{"formula": "CsCl-type RhAl(110) / 4 atomic planes of bcc Ta(110) / CsCl-type RhAl(110) junction", "case": "listed from the bottom up, matched at 4:6:4 surface cells, strained by up to 2.7%, each crystal's close-packed rows turned from the last one's by 16° then 16°", "xc": "PBEsol + Landauer transport", "remark": "the same calculation in r2SCAN missed its lab check on sharp joins of pure metals; an idealized interface", "areal resistance [fΩ m²]": 6.58, "R̄ [%]": 74.4, "G/A (Landauer) [×10¹⁵ S/m²]": 0.1131}
{"formula": "Σ37 (610)[001] symmetric tilt grain boundary in bcc W", "xc": "LAK + Landauer transport", "remark": "the same calculation in r2SCAN missed its lab check", "areal resistance [fΩ m²]": 0.834, "R̄ [%]": 39.4, "G/A (Landauer) [×10¹⁵ S/m²]": 0.4720}
{"formula": "6.7 O atoms/nm² at the interface between CsCl-type RuSi(110) and CsCl-type RuSi(110)", "case": "listed from the bottom up, close-packed rows parallel", "xc": "PBEsol + Landauer transport", "remark": "the same calculation in r2SCAN missed its lab check on sharp joins of pure metals; an idealized interface; a lower structure may exist", "areal resistance [fΩ m²]": 6.02, "R̄ [%]": 73.2, "G/A (Landauer) [×10¹⁵ S/m²]": 0.1216}
{"formula": "D023 Al3Zr(114) / 2.6 O atoms per nm² / D023 Al3Zr(114) junction", "case": "listed from the bottom up, close-packed rows parallel, the two leads aligned", "xc": "PBEsol + Landauer transport", "remark": "the same calculation in r2SCAN missed its lab check on sharp joins of pure metals; an idealized interface", "areal resistance [fΩ m²]": 1.36, "R̄ [%]": 34.5, "G/A (Landauer) [×10¹⁵ S/m²]": 0.2533}